monoclinic hafnium oxide in P2_1/c, No. 14, (Ca_Hf + W_Hf) complex, charge -2, spin 1, about C1 symmetry, nucleus: W with 7 O at 1.97 to 2.21 Å, part of the defect and with the most spin by DD-PBE0 on HSE06 geometries (remark: transition-metal guests' couplings missed their lab check; much of the isotropic part may be the PAW potential's error; the PAW potential made test molecules' isotropic parts too large; the orbital term is left out, and may be large; the isotropic part lacks core polarization) => A_iso(¹⁸³W) -196 MHz